Simulation summary

CaZrNbVO8 in I-4m2 was studied in DFT (PBEsol) (remark: doubtful), where its directionally averaged hole effective mass (harmonic mean) equals 6.606 m₀.
Cd3ZnS3Te in Pm was studied in HLE17, where its directionally averaged hole effective mass (harmonic mean) equals 0.439 m₀.
K2MgSnTe4 in I-42m was studied in DFT (PBEsol), where its directionally averaged hole effective mass (harmonic mean) equals 0.580 m₀, its VRH shear modulus G equals 11.51 GPa, its Young's modulus E in the Hill approximation equals 28.83 GPa, its elastic stiffness constant C11 equals 32.58 GPa and its elastic stiffness constant C12 equals 12.04 GPa.
AuSbS2 in P-1 was studied in DFT-LDA, where its directionally averaged hole effective mass (harmonic mean) equals 0.466 m₀.
A two-dimensional (2D) nanosheet of InSb5Se4Te5 in Cm (2 monolayers) was studied in r2SCAN+D3(BJ), where its directionally averaged hole effective mass (harmonic mean) equals 0.424 m₀.
Within HISS, KLi2AgI4 in Aem2 is found to have a directionally averaged hole effective mass (harmonic mean) of 2.383 m₀.
Within TASK, Ba4Si2Te5S3 in P1 is found to have a directionally averaged hole effective mass (harmonic mean) of 1.233 m₀.
RbLiCdTe2 in I-4m2 was studied in HSE06 hybrid DFT (remark: doubtful), where its directionally averaged hole effective mass (harmonic mean) equals 0.548 m₀.